DFT results

1. W$_7$RhSe$_{16}$ in Amm2, orthorhombic: r²SCAN+rVV10 shear modulus 33 GPa, Young's modulus 80 GPa
2. Sn$_2$Pd$_{13}$ in P$\bar{1}$, triclinic: r²SCAN+rVV10 formation energy -0.3 eV per atom
3. InGaTe in P3m1: HSE06 formation energy -0.2 eV per atom
4. AlCu$_2$Ba$_2$ in R$\bar{3}$m, rhombohedral: r2SCAN formation energy -0.2 eV per atom
5. Lu2Mn3Si5 in P4/mnc: r2SCAN elongation of the equilibrium shape 1, flatness of the equilibrium shape 1.326, share of the equilibrium shape on its main form of face 36 %, mean surface energy of the equilibrium shape 1.57 J/m², formation energy of a 5 nm particle -0.381 eV per atom, sphericity of the equilibrium shape 0.96
6. ZnNi$_{15}$Ge$_4$ (100) surface in P4/mmm, tetragonal: r2SCAN surface energy 2.2 J/m²
7. ScCuS$_2$ in P3m1, trigonal: PBEsol density 4.09 g/cm³
8. Ta2V3Mn in R-3m: PBEsol shear modulus 98 GPa, Young's modulus 257 GPa
9. AuSr$_2$N in Cmcm, orthorhombic: r2SCAN elongation of the equilibrium shape 1.16, flatness of the equilibrium shape 1.112, share of the equilibrium shape on its main form of face 37 %, mean surface energy of the equilibrium shape 0.56 J/m², formation energy of a 5 nm particle -0.634 eV per atom, sphericity of the equilibrium shape 0.87
10. CuAg$_3$La$_{20}$S$_{32}$ (110) surface in I$\bar{4}$, tetragonal: r2SCAN surface energy 0.6 J/m²
11. Zn$_{15}$Nd$_2$Ge$_2$ (0001) surface in R$\bar{3}$m, rhombohedral: r2SCAN adsorption energy of whole N2 in r2SCAN -0.39 eV
12. Hf$_4$C$_3$N in R$\bar{3}$m, rhombohedral: r²SCAN+rVV10 density 12.98 g/cm³, energy above competing phases 8 meV/atom, cohesive energy 8.22 eV/atom, states at Fermi level 0.14 per eV per atom